Computed values

1. an O vacancy in amorphous In-W oxide (In:W = 14:1): r2SCAN meta-GGA (remark: a learned potential made the glass; not checked against measurements; the RPA puts such levels lower in energy; single trapped electrons weren't searched, and may be lower in hybrids; some of its traps are shallow in r2SCAN, and may ionise in a larger cell; leaves out sites that trap nothing; at some sites another trap is over 1 eV lower) site-to-site standard deviation of the +2/0 thermodynamic transition level 0.59 eV, site-to-site standard deviation of the +2/0 thermodynamic transition level, allowing any energy-lowering hop in each charge state 0.51 eV, std. dev. over sites of the (+2/0) charge-state transition level, both charges at a fixed site 0.30 eV